DFT results

r2SCAN+rVV10 predicts that P63/mmc Ru(10-10) on P63/mmc SrAgP(10-12), fit 2 has a shortest distance across the interface of 2.32 Å and an interfacial dipole energy of 1.64 eV. r2SCAN+rVV10 gives cubic Hg3Li4Sb in Im-3m a ΔHf of -0.41 eV/atom. r2SCAN+rVV10 predicts that P63/mmc BN(0001) on Fddd BaAu2P4(001), fit 2 has a shortest distance across the interface of 3.28 Å. r²SCAN predicts that orthorhombic Sn6PdSr2 in Cmce has a bulk modulus K of 51 GPa. r2SCAN+rVV10 with HSE06 band edges predicts that the CaCN2 (01-12)/CuGaS2 (110) heterojunction has a valence band offset Ev(CaCN2) − Ev(CuGaS2) of -1.51 eV and a conduction band offset Ec(CaCN2) − Ec(CuGaS2) of 1.16 eV. r2SCAN+rVV10 with HSE06 band edges gives Im-3m K(100) on Fm-3m MgO(100) (remark: this method failed a lab check: a barrier's change between two metals on one substrate) a Schottky barrier height for electrons of 2.22 eV and a Schottky barrier height for holes of 4.48 eV. r2SCAN+rVV10 gives TaO2 (100) covered by Zn (0001) a work per unit area to separate the interface into two free surfaces of 0.391 J m⁻², a shortest distance across the interface of 1.96 Å and a contact potential of -0.0827 eV. r2SCAN+rVV10 predicts that Ca4Sb2O (001) covered by ZrSi2 (010) (remark: this method failed a lab check: work of separation) has a work per unit area to separate the interface into two free surfaces of 1.07 J m⁻². r2SCAN+rVV10 with HSE06 band edges predicts that Pm-3m FeCo(110) on R3m BaTiO3(11-20) (remark: this method failed a lab check: a barrier's change between two metals on one substrate) has a Schottky barrier height for electrons of 0.243 eV and a Schottky barrier height for holes of 3.42 eV. r2SCAN+rVV10 predicts that Pr2O2Te (101) covered by Pt2Ge3 (100) has a shortest distance across the interface of 2.16 Å and an interfacial dipole energy of 2.45 eV. r2SCAN+rVV10 gives SrTe (100) covered by Au (100), coincidence cell 2 (remark: this method failed a lab check: work of separation) a work per unit area to separate the interface into two free surfaces of 1.10 J m⁻². r2SCAN+rVV10 gives PbZrO3 (011) covered by Ti2N (110) a shortest distance across the interface of 1.84 Å and an interfacial dipole energy of -0.900 eV.